{"formula": "a-InGaZnO (In:Ga:Zn = 5:1:6)", "case": "O atom (bonded to 3 In and 1 Zn; 3.25 Å from the defect) at an O vacancy with one H 2.7 Å away (charge -1; as H on metal; the missing O was bonded to 2 In and 2 Zn; the metals nearest to the vacant site are In at 1.7 Å, Zn at 1.9 Å, In at 2.0 Å, Zn at 2.7 Å and Ga at 3.6 Å)", "xc": "DFT (r2SCAN)", "remark": "not checked against measurements; a learned potential made the glass; it may ionize in a larger cell; metals trap two of the electrons, and in HSE06 such forms are almost never as stable as charge +1; without the cell's charged background, about 0.2 eV higher per unit of positive charge; with the core hole its sign may differ", "initial-state ΔBE(O 1s) vs. the O mean in the defect-free film [eV]": 0.11, "initial-state O 1s core-level binding energy shift relative to the same atom in the defect-free structure [eV]": -0.25}
{"formula": "hydroxylated (0001) face of wurtzite-phase ZnO with bridging OH at an areal density of 5.6 nm⁻²", "case": "band of the Zn-O stretch of OH bonded to Zn (one mode per cell) at the reacting site after the step O-H* + HfCl4 → O-HfCl3* + HCl, A_cell = 1.1 nm²", "xc": "rev-vdW-DF2", "remark": "not checked against measurements; the slab has an unscreened polarization field; the product may have lower forms", "out-of-plane IR intensity per cell [km/mol]": 3.1}
{"formula": "vacancy on an O site in a stack of m-ZrO₂(010) with TiN(001) electrodes on both sides", "case": "at interface 1, 2.0 Å away from the last atomic plane of the electrode, bonded to 1×Ti and 2×Zr, 9.2×10¹³ cm⁻²", "xc": "LAK", "remark": "one site in one model; not checked against measurements", "scavenging energy to move this site's O into the electrode (negative if favourable) (on an inner site of the electrode's N in its middle plane, which is pushed towards the interface or into it) [eV]": 7.63}
{"formula": "aqueous cleavage of the Si-Si bond of Si(OH)F-Si on an edge of a ten-atom cage cut from silicon and capped with H, as on a (100) face (a cluster model of silicon) by acid hydrolysis with H3O⁺", "case": "3 additional explicit water molecules, 1 M etchant, associative mechanism", "xc": "ωB97M-V/C-PCM//B3LYP-D4", "remark": "this method missed its lab check; probably too high, as the hydronium must stay beside the bond", "G(reactant complex) − G(separated reactants) at 25 °C [kJ mol⁻¹]": 39.9, "activation free energy from the separated reactants to the first transition state (Si–O bond formation) at 25 °C [kJ mol⁻¹]": 74.3, "Gibbs free energy at 25 °C of adduct intermediate Int1 referenced to the infinitely separated reactants [kJ mol⁻¹]": 72.8, "relative Gibbs energy of the adduct INT2 (25 °C, separated reactants as zero) [kJ mol⁻¹]": 115.0, "ΔG(TS3) vs. separated reactants, Si–Si bond breaking, T = 25 °C [kJ mol⁻¹]": 143.2, "G(Int3) − G(separated reactants) at 25 °C (Int3: bond cleaved, new group on the centre) [kJ mol⁻¹]": 139.3}